First-principles data

DFT (PBE) predicts that Zn5Co7C3 (Pmma) has a total magnetic moment per atom of 0.01 μ_B/atom.

DFT (PBE) gives Hf3ZrO8 (Pmm2) (-1.6% biaxial strain in the (001) plane) a calculated band gap of 4.49 eV.

DFT (PBE) gives AlFeLa2O6 (Fm-3m) a total magnetic moment per atom of 0.47 μ_B/atom.

HSE06+D3(BJ) predicts that ordered Sn0.25Ge0.25Si0.5O2 (Pmmm) (+1.5% uniaxial strain parallel to [010]) has a calculated direct band gap of 4.161 eV.

DFT (PBE) predicts that a two-dimensional (2D) nanosheet of ordered NbMo0.5W0.5S4 (both in-plane lattice constants changed by +1%) has a N(E) within ~0.2 eV of EF of 0.367 states/eV per atom, a strain energy of 2.929 meV per atom and a mean normal membrane stress (tension positive) of 1.431 N/m.

PET-OMAD-S (machine-learned potential) predicts that ordered Si0.625Ge0.375 (P-43m) has a cell volume per atom of 20.9 Å3/atom.

PET-OMat-S+D3(BJ) (machine-learned potential) predicts that GaIn2Se3 (C2/m) has a cell volume per atom of 25.5 Å3/atom.

DFT-LDA gives ordered Hg0.5Cd0.5S0.5Te0.5 (P3m1) (with the lattice vectors of HgZnSTe) (remark: without LO-TO splitting) a highest Γ-point phonon frequency of 308 cm-1.

PET-OMAD-S (machine-learned potential) gives wurtzite InN (P63mc) (+1.5% biaxial strain in the (0001) plane) a lowest optical phonon frequency at Γ (imaginary shown as negative) of 80.73 cm-1.

r2SCAN meta-GGA predicts that Co3Ni2Si10 (Immm) (+1% biaxial strain in the (001) plane) has a N(E) within ~0.4 eV of EF of 0.203 states/eV per atom, a strain energy of 2.587 meV per atom and a mean in-plane stress σ∥ (positive = tensile) of 3.352 GPa.

DFT (PBEsol) predicts that SrAl2Ag (P4/mmm) has a N(E) within ~0.2 eV of EF of 0.317 states/eV per atom, an isotropic shear modulus μ (Hill approximation) of 27.74 GPa, a Hill-averaged Young's modulus of 71.21 GPa, a stiffness matrix element C11 of 64.23 GPa, a stiffness matrix element C12 of 41.94 GPa and a stiffness matrix element C13 of 48.13 GPa.

DFT (PBEsol) gives ordered Ta0.5Nb0.5As0.5P0.5 (Imm2) a N(E) within ~0.2 eV of EF of 0.148 states/eV per atom.

HSE03 predicts that ZnSe (P4/nmm) has a calculated direct band gap of 2.516 eV. As measured, ZnSe (sphalerite, F-43m) has a band gap of 2.58 eV (at Γ).

SevenNet-l3i5 (machine-learned potential) gives ordered TiSi0.75Ge0.25 (P2/m) (+1.6% uniaxial strain parallel to [001]) (remark: doubtful) a cell volume per atom of 15.0 Å3/atom.

r2SCAN meta-GGA predicts that CdS (P63mc) (with the lattice vectors of CdSe) has a lowest optical phonon frequency at Γ (imaginary shown as negative) of 50.40 cm-1.

DFT (PBEsol) gives NbLiO3 (C2/m) (-0.75% equibiaxial strain in (010)) a calculated band gap of 3.51 eV. Measurements on NbLiO3 (R3c) find an optical gap of 3.72 eV (single crystal, undoped).